According to r2SCAN, orthorhombic HfTiNb2Si8 (space group Imm2) (remark: doubtful: it includes the strain energy of another functional's geometry) has a ΔHf of -0.46 eV per atom.

According to LDA, tetragonal Pt8Bi2Te (space group P4/mmm) has a DOS within ~0.4 eV of EF of 0.434 states/eV per atom.

At the HSE06@PBE level, beta-quartz SiO2 (+0.5% [1-100] uniaxial strain) shows a theoretical bandgap of 7.52 eV. Experiment gives unstrained SiO2 (phase not stated) a band gap of 9.0 eV (300 K).

At the PBEsol level, rhombohedral TiSiC2 (space group R3m) ((0001) plane strained biaxially by +1.5%, remaining dimensions unchanged) shows a frequency of the lowest Γ-point optical mode (negative values denote imaginary frequencies) of 172.3 cm-1.

At the PBE level, trigonal MgCd2SSe2 (space group P-3m1) shows a θD from elastic constants of 290.2 K.

At the PBEsol level, monoclinic ScInN2 (space group C2/m) (remark: without LO-TO splitting) shows a highest-frequency Γ mode without LO–TO splitting of 582 cm-1.

At the PBEsol level, ZrTiO4 (space group P21/m) (at 5 GPa) (remark: doubtful) shows a lattice constant c of 6.563 Å and a longest Zr–neighbour distance in the first coordination sphere of 2.484 Å.

According to PBE, tetragonal Na2NiCoAs2 (space group P-4m2) (ε_biax = -0.75% in the (110) plane) has a lattice parameter a of 3.955 Å, a lattice constant c of 6.859 Å, a mass density of 4.851 g/cm³, an average nearest-neighbor distance ⟨dNN⟩ of 2.578 Å, a shortest Ni nearest-neighbour distance of 2.380 Å and a longest Ni–neighbour distance in the first coordination sphere of 2.380 Å.

According to MACE-MPA-0 (machine-learned potential), trigonal ZrSiGe2 (space group P3m1) has a frequency of the lowest Γ-point optical mode (negative values denote imaginary frequencies) of -61.76 cm-1.

According to PBEsol, TaNbO5 (space group Pmc21) (-1.5% uniaxial strain along [100]) (remark: doubtful) has a me* of 0.64 m0.

According to PBEsol, cubic Sb (space group Pm-3m) (under 0.5 GPa) has a DOS within ~0.2 eV of EF of 0.476 states/eV per atom and an average Fermi velocity of 16.22 10⁵ m/s.

According to PBEsol, monoclinic Ti3NiSi4 (space group Pm) (ε_biax = -1% in the (001) plane) has a DOS within ~0.2 eV of EF of 0.506 states/eV per atom, a total energy per atom referenced to zero strain of 1.162 meV/atom and an average of the two in-plane principal stresses (tension taken as positive) of -1.279 GPa.